Within DLPNO-CCSD(T)/CBS//B3LYP-D4 plus ωB97M-V/SMD solvation with no outer waters, the aqueous complexation reaction [Pt(H2O)4]2+ + C3H4N2 = [Pt(C3H4N2)(H2O)3]2+ + H2O (ligand, in any protonation state: pyrazole) (remark: the same calculation in ωB97M-V/SMD missed its lab check; the method's mean absolute error on like measurements is 9.5 log units) is found to have a log10 of the association constant at 25 °C of 13.5.

Within rev-vdW-DF2, Me-amd-covered Al/Rh-terminated RhAl(110) (1.77 nm² cell, Me-amd: N,N'-dimethylacetamidinate) is found to have a work function Φ at 4.0 nm⁻² of 2.47 eV and a mean net charge per adsorbate from Bader analysis, coverage 4.0 per nm² of -0.74 e.

7 atomic layers of Ta-terminated rocksalt TaN(111) between Os2Al3-type Ru2Al3(110) leads (written from the bottom layer up, lattice-matched with 4:15:4 surface cells, strains up to 3.2%, close-packed rows misoriented by 11° at the lower interface and 11° at the upper) was studied in RPBE (remark: the same calculation in r2SCAN missed its lab check; an idealized interface), where its W_adh of the upper Ru2Al3 on TaN equals 3.96 J/m2.

Within harmonic transition-state theory on r²SCAN+rVV10//rev-vdW-DF2, the reaction Ni(dmap)* + O* → Ni(CH3N(CH2)CH2CH(CH3)O)* + OH* on Ni(111) (dmap: 1-dimethylamino-2-propoxide) (remark: the same calculation in rev-vdW-DF2 missed its lab check on barriers) is found to have a log10 of the site-normalized forward rate constant in s⁻¹ at unit coverages, 200 °C of -0.8, a log10 of the site-normalized forward rate constant in s⁻¹ at unit coverages, 300 °C of 1.7, a log10 of the site-normalized forward rate constant in s⁻¹ at unit coverages, 400 °C of 3.4 and a log10 of the backward rate constant in site⁻¹ s⁻¹ at 300 °C and unit coverages of 2.3.